Calculated properties

- alumotantite (AlTaO₄), (001)-plane biaxial strain: +1%: PBEsol longest Al–neighbour distance in the first coordination sphere 1.938 angstrom, perpendicular strain ε_⊥ along the (001) normal -0.855 %
- Al3B5C (Amm2), +1.5% biaxial strain in the (001) plane: PBE longest Al–neighbour distance in the first coordination sphere 2.502 angstrom, perpendicular strain ε_⊥ along the (001) normal -0.388 %
- In₃Ga₂AlP₆ (Cm), (001)-plane biaxial strain: +1.5%: LDA longest Al–neighbour distance in the first coordination sphere 2.431 angstrom, perpendicular strain ε_⊥ along the (001) normal -1.453 %
- InGaAlN3 (Cmc21): PBEsol longest Al–neighbour distance in the first coordination sphere 1.917 angstrom